Task: estimate the r²SCAN result for As2Ni2Pr (I4/mmm).
Answer: orientationally averaged coefficient of linear thermal expansion αL at 300 K from fully quasiharmonic r²SCAN calculations 15.5 ppm/°C and percentage of the positive CTE contribution offset by negative-Grüneisen modes at 300 K (r2SCAN) 0.0 %

Q: What does r2SCAN+rVV10 give for Li3HgBi2 (P4/mmm)?
A: The E_form is -0.39 eV per atom.

Task: estimate the r2SCAN+rVV10 result for GeCl2 (germanous chloride) (Pnma).
Answer: calculated density 3.16 g/cm3, decomposition energy ΔEd (compound minus competing phases) 36 meV per atom and cohesive energy Ec 3.15 eV per atom

Task: estimate the r²SCAN result for LiO2Tl (I41/amd).
Answer: calculated density 8.46 g/cm3, decomposition energy ΔEd (compound minus competing phases) 33 meV per atom and cohesive energy Ec 3.57 eV per atom

Q: What does HSE give for CuKS4Y2 (Cmcm)?
A: The computed smallest direct gap is 2.08 eV.

Q: What does r2SCAN+D4 give for Cl4CuNbO (C2)?
A: The calculated density is 3.68 g/cm3 and the decomposition energy ΔEd (compound minus competing phases) is 26 meV per atom.

Task: estimate the r2SCAN+rVV10 result for Ru2ScSi2 (I4/mmm).
Answer: cell volume per atom 15.6 Å3/atom

Q: What does HSE give for BaZnO2 (barium zinc oxide) (P3221)?
A: The computed band gap is 3.98 eV.